DFT results

PET-MAD-S 1.6 (machine-learned potential) run on Ga4In4P5As3 (Cm), Cm ordering, 58% unlike pairs finished: total energy with respect to the Cm configuration with 50% unlike-atom pairs = -1.238 meV per atom
PBEsol run on GaAlN2 (P3m1) finished: total energy with respect to the Cm configuration with 50% unlike-atom pairs = 2.459 meV per atom